First-principles data

Compound  Symmetry  System  Method  Remark  Result
Al5 Rh4 Ru1  P4/mmm, No. 123  (1 1 0) facet, film thickness 8.4 Å  BEEF-vdW  -  vacuum work function 4.96 eV
Rh1 Y3  Pnma, No. 62  -  DFT (r2SCAN)  -  volume per atom 27.3 Å3/atom
Al2 As5 B2 In1  Cm, No. 8  (0 1 0) facet, film thickness 5.6 Å  DFT (PBEsol)  -  IP 5.13 eV
Al1 Au1 Br3 Cl1  -  iodine substituting for bromine (site 2 of 3) in a sheet, 1 in every 18 substituted  hybrid DFT (HSE06)  doubtful  CBM depth below vacuum 3.04 eV